LAK with a full core hole on r2SCAN geometries run on InGaZnO₄ with an amorphous structure, O atom (neighbours Ga at 1.86 Å (which has 4 O), Zn at 1.97 Å (3 O), In at 2.06 Å (5 O); 2.23 Å from the defect) at an O vacancy (charge 0; the missing O was bonded to 2 Ga and 1 Zn; nearest metals In at 2.1 Å, Zn at 2.1 Å, Ga at 2.2 Å, Ga at 2.9 Å and In at 3.2 Å), 1 eV broadening applied, energy calibrant: measured ZnO peak (remark: such values missed their lab check; a learned potential made the glass) finished: O K-edge absorption threshold (taken at a cross-section of 0.25 Mb) = 531.29 eV, centroid energy of the O K-edge absorption spectrum between 528 and 548 eV = 538.07 eV, E_peak (O K-edge XAS, peak 1 of 3) = 533.5 eV, O K-edge absorption peak energy (2nd of 3 peaks) = 536.7 eV, E_peak (O K-edge absorption, peak 3 of 3) = 546.3 eV